Computed values

c-[CCHCH(O)CHCH]* + O* → c-[CCCHCH(O)CH]* + OH* on Ir(100) by harmonic transition-state theory on rev-vdW-DF2 (remark: this method missed its lab check on barriers) → lg(kf/s⁻¹) at 200 °C, site-normalised, unit coverages 1.8, lg(kf/s⁻¹) at 300 °C, site-normalised, unit coverages 3.8, lg(kf/s⁻¹) at 400 °C, site-normalised, unit coverages 5.1, common logarithm of the rate constant of the back reaction in s⁻¹ per site, at 300 °C and unit coverages 2.9
dissociation of adsorbed N2H4 into 2 adsorbed NH2 on Rh(211) at a Cl precoverage of 5.6 nm⁻², 1.07 nm² surface supercell by harmonic transition-state theory on r2SCAN+rVV10//rev-vdW-DF2 (remark: the same calculation in rev-vdW-DF2 missed its lab check on clean surfaces' barriers; the slab's lower magnetic state isn't used) → log10 k_fwd (s⁻¹) at 200 °C 6.2, log10 k_fwd (s⁻¹) at 300 °C 7.7, log10 k_fwd (s⁻¹) at 400 °C 8.7, common logarithm of the rate constant of the back reaction in s⁻¹ per site, at 300 °C and unit coverages -3.0
H2O2* → OOH* + H* on Mo(110) precovered with 12.5 CO/nm², 1.12 nm² surface supercell by harmonic transition-state theory on r2SCAN+rVV10//rev-vdW-DF2 (remark: the same calculation in rev-vdW-DF2 missed its lab check on clean surfaces' barriers; the barrier may be far too high, as the path may not begin at the reactant's lowest pose; only an estimate, as no saddle converged; may be too fast, as any rise to the separated fragments isn't counted; a reactant or product has no intact minimum) → log10 k_fwd (s⁻¹) at 200 °C 7.8, log10 k_fwd (s⁻¹) at 300 °C 8.8, log10 k_fwd (s⁻¹) at 400 °C 9.5